TPSS run on gallium aluminum nitride GaAl5N6 [Cm], neutral missing nitrogen atom (VN) (site 6 of 6), 36-atom host supercell, chemical potentials taken from the elemental phases (remark: doubtful: it includes the strain energy of another functional's geometry) finished: defect formation energy = 5.36 eV